DFT results

Zn2HgAsI3 (space group Pm), (010) in-plane biaxial strain of +1.6% / sX-LDA / calculated smallest direct gap: 1.305 eV
ZnPb3Te4 (space group P-43m) / TPSS (remark: doubtful: the cell and its end members may not have kept one structure) / ΔH_mix relative to ZnTe (F-43m) and PbTe (F-43m): 47.34 meV/atom
hexagonal InGaO3 (space group P63/mmc), -0.75% uniaxial strain along [11-20] / r²SCAN / static dielectric constant: 11.7
SrAuPdSi2 (space group I-4m2) / WC / density of states N(E) averaged over approximately EF ± 0.2 eV: 0.452 states/eV per atom